* ScSbSe2Te in R3m: PBE+D3(BJ) (remark: doubtful: the gap is so narrow that the bands may be inverted) CBM effective mass 0.77 m₀
* SnGeTiSiO8 in Imm2, P atom occupying an O lattice site (next to 1 Ge, 1 Si and 1 Ti), sublattice concentration 1/24: GGA-PBEsol net spin magnetisation per cell 1 Bohr magnetons, maximum spin magnetic moment on a single atom 0.355 Bohr magnetons
* wurtzite AlN in P63mc, neutral N interstitial, 36-atom cell: GGA-PBEsol maximum atomic displacement in the host lattice 0.617 Å
* Hg2Zn3S5 in R3m, (11-20) surface, 5.9 Å film: GGA-PBEsol specific surface energy 0.4 J/m^2
* wurtzite ZnS in P6_3mc, Ga atom occupying a Zn lattice site, 25% Ga-doped: PBE+D3 calculated largest spacing between adjacent energy levels near the Fermi level 1.080 eV, calculated E_LUMO − E_HOMO 0.000 eV [lab value: undoped ZnS (2H, P63mc): band gap = 3.91 eV (2 K, gap at Gamma)]
* (100)-oriented ZrTiGe2Si2 surface in C2, 8.7 Å thick film: rSCAN (remark: doubtful: it includes the strain energy of another functional's geometry) specific surface energy 1.5 J/m^2
* CsICl2 in R-3m: LDA length of lattice vector a 6.001 Å, c 12.01 Å, density 4.397 g/cm3, average nearest-neighbour interatomic distance 2.767 Å, minimum nearest-neighbour distance 2.531 Å [lab value: a = 6.33, c = 12.21 Å (F5_1), density = 3.86 g/cm³]
* (110)-oriented beta-SiC surface, H-terminated 6.2 Å slab: r2SCAN+D3(BJ) CBM depth below vacuum 2.5 eV
* (11-20)-oriented MgGeN2 surface in P3m1, 8.0 Å thick film: PBEsol+D3 specific surface energy 1.6 J/m^2
* Mg6SnAs in Amm2, neutral Mg vacancy (next to 10 Mg and 2 Sn), 32-atom cell: LDA N(E) within ~0.4 eV of EF 0.358 states/eV per atom
* Pt3Te2 in I4/mmm, sheet, 2 layers: PBE+D3(BJ) average nearest-neighbour interatomic distance 2.645 Å, vertical distance between the top and bottom atoms 13.40 Å, average spacing between neighboring layers 8.225 Å
* BaCuSbF in P4/nmm, (100) surface, 4.5 Å film: GGA-PBE specific surface energy 0.4 J/m^2